First-principles data

Compound  Case  Method  Closest N···Mo contact, N of the molecule to Mo of the surface [Å]  Maximum fractional increase in the molecule's Si-N bond length upon adsorption [%]  net charge of the adsorbed molecule by Bader charge analysis [e]
bare Mo(110)  tris(dimethylamino)(methyl)silane adsorbed, 1.12 nm² cell  r2SCAN+rVV10  2.36  6  -0.26